DFT results

Q: What does r2SCAN+rVV10 give for AgSeF5 in Pnma?
A: The theoretical 1L band gap is 3.55 eV.